Computed values

| Compound | Space group | Case | Method | COOH adsorption energy using the regularized-restored SCAN (r²SCAN) functional [eV] | HCOO adsorption energy using the regularized-restored SCAN (r²SCAN) functional [eV] | E_ads(COOH) − E_ads(HCOO) (r2SCAN) [eV] |
|---|---|---|---|---|---|---|
| Ag₇Sr₂Se₆(0001) surface | P-31m, no. 162 | slab: large | r²SCAN | -0.56 | 0.33 | -0.89 |
| CuSe | Cmcm | (001) surface | r²SCAN | -0.46 | -0.42 | -0.04 |